DFT results

crystal & case & functional & remark & smallest-magnitude principal value of the ⁶⁹Ga hyperfine tensor [MHz] & intermediate-magnitude principal value of the ⁶⁹Ga hyperfine tensor [MHz] & largest-magnitude principal value of the ⁶⁹Ga hyperfine tensor [MHz] \\
\hline
gallium mononitride (GaN) & Ge$_{Ga}$-V$_{Ga}$ associate, charge +1, spin 3/2, about C1 symmetry, nucleus: Ga with 4 N at 1.92 to 1.97 Å, 5.18 Å from the atom with the most spin & HSE & the ground state is unsure; the isotropic part lacks core polarization & -36.5 & -37.1 & -37.9 \\